* wurtzite aluminum phosphide (No. 186), at 2 GPa: PET-MAD-S 1.6 (machine-learned potential) volume 20.1 A^3/atom
* Cd2Zn2S3Se (No. 160): DFT (PBEsol) effective mass of electrons 0.12 m_e
* GaAl2NAs2 (No. 44): PET-OMAD-S (machine-learned potential) Hill shear modulus 49.07 GPa, Hill-averaged Young's modulus 123.8 GPa, ν_VRH 0.261, longitudinal sound velocity v_l (polycrystalline) 5.878 km/s, v_t (polycrystal) 3.341 km/s, Debye temperature derived from elastic moduli 421.1 K
* V4WRu (No. 65), -2% biaxial strain in the (001) plane: DFT (PBEsol) softest optical mode frequency at q = 0 (negative if unstable) 184.1 cm⁻¹
* Cd4Hg2Se4TeS (Cm): AM05 (remark: doubtful: it includes the strain energy of another functional's geometry) heat of formation -0.42 eV atom⁻¹
* KSc2NbO6 (No. 12): DFT (r2SCAN) (remark: doubtful) directionally averaged hole effective mass (harmonic mean) 2.474 m_e
* MgZr2Au3 (No. 123): DFT (PBEsol) (remark: doubtful) ħω_p,c 4.265 eV
* MgAuZn2 (No. 139): DFT (r2SCAN) volume 15.7 A^3/atom